DFT results

B3LYP-D4/C-PCM predicts that the second transition state in the aqueous cleavage of the Sn-O bond of Sn(OH)3-OIn(OH)2(H2O) (a cluster model of an oxide of In, Ga, Zn or Sn, such as IGZO or ITO) by HF (3 further explicit waters, etchant at 1 mol/L, a path on which the metal first binds the new group; at this point: Sn-O breaks) has a Sn-O distance (bond to the leaving group) of 3.053 Å and a magnitude of the imaginary frequency of 108 cm-1.
B3LYP-D4/C-PCM gives the first intermediate in the aqueous cleavage of the Sn-O bond of Sn(OH)3-OSn(OH)3 (a cluster model of SnO2) by F⁻ (1 further explicit water, etchant at 1 mol/L, a path on which the metal first binds the new group; at this point: with the bond whole and a new group other than water on the metal) a Sn-O distance (bond to the leaving group) of 1.987 Å, a Sn-F distance (new bond) of 2.038 Å and an angle between the new bond and the bond to the leaving group of 89 degrees.
B3LYP-D4/C-PCM predicts that the second intermediate in the aqueous cleavage of the Sn-O bond of Sn(CH3)(OH)2-OSn(OH)2CH3 (a cluster model of a tin-oxo resist) by oxalic acid (3 further explicit waters, etchant at 1 mol/L, a path on which the metal first binds the new group; at this point: with the bond whole and a new group other than water on the metal) has a Sn-O distance (bond to the leaving group) of 2.008 Å.
B3LYP-D4/C-PCM predicts that the transition state in the aqueous cleavage of the Sn-O bond of Sn(OH)3-OSn(OH)3 (a cluster model of SnO2) by acid hydrolysis with H3O⁺ (3 further explicit waters, etchant at 1 mol/L, hydrolysis; at this point: Sn-O breaks) has a Sn-O distance (bond to the leaving group) of 3.183 Å and a magnitude of the imaginary frequency of 54 cm-1.
B3LYP-D4/C-PCM gives the aqueous Sn–O cleavage intermediate of Sn(OH)3-OSn(OH)3 (cluster model for SnO2) with HF as the attacking reagent (4 further explicit waters, etchant at 1 mol/L, a path on which the metal first binds the new group; at this point: with the bond whole and a new group other than water on the metal) a Sn-O distance (bond to the leaving group) of 2.131 Å, a Sn-F distance (new bond) of 2.018 Å and an angle between the new bond and the bond to the leaving group of 89 degrees.
B3LYP-D4/C-PCM predicts that the second intermediate in the aqueous cleavage of the Sn-O bond of Sn(OH)3-OZn(OH)(H2O)2 (a cluster model of an oxide of In, Ga, Zn or Sn, such as IGZO or ITO) by HF (3 further explicit waters, etchant at 1 mol/L, a path on which the metal first binds the new group; at this point: with the bond whole and a new group other than water on the metal) has a Sn-O distance (bond to the leaving group) of 2.404 Å, a Sn-F distance (new bond) of 2.016 Å and an angle between the new bond and the bond to the leaving group of 179 degrees.
B3LYP-D4/C-PCM gives the first intermediate in the aqueous cleavage of the Sn-O bond of Sn(OH)3-OSi(OH)3 (a cluster model of a silicate of Sn) by F⁻ (3 further explicit waters, etchant at 1 mol/L, a path on which the metal first binds the new group; at this point: with the bond whole and a new group other than water on the metal) a Sn-O distance (bond to the leaving group) of 2.044 Å, a Sn-F distance (new bond) of 2.028 Å and an angle between the new bond and the bond to the leaving group of 93 degrees.
B3LYP-D4/C-PCM predicts that the second transition state in the aqueous cleavage of the Sn-O bond of Sn(OH)3-OSn(OH)3 (a cluster model of SnO2) by NH2OH (by its O) (3 further explicit waters, etchant at 1 mol/L, a path on which the metal first binds the new group; at this point: 2 H transfers) has a Sn-O distance (bond to the leaving group) of 2.151 Å and a magnitude of the imaginary frequency of 404 cm-1.